Simulation summary

When PbBi2Si3O12Te (space group P213, cubic) (temperature: 300) is calculated with DFT (r2SCAN), the lattice thermal conductivity κL in the c direction at 300 K from the phonon BTE with the r2SCAN functional is 1.80 W m-1 K-1. When CsCu2NbTe4 (space group C2) (temperature: 300) is calculated with r2SCAN+rVV10, the lattice thermal conductivity κL in the c direction at 300 K from the phonon BTE with the r2SCAN functional is 0.61 W m-1 K-1. We ran DFT (r2SCAN) on AlScF6 (space group R-3, rhombohedral) (temperature: 300) and found that its lattice thermal conductivity κL in the c direction at 300 K from the phonon BTE with the r2SCAN functional is 6.86 W m-1 K-1. When Au2PdSi2Se6 (space group Pbam, orthorhombic) (temperature: 300) is calculated with r2SCAN+rVV10, the lattice thermal conductivity κL in the c direction at 300 K from the phonon BTE with the r2SCAN functional is 3.55 W m-1 K-1.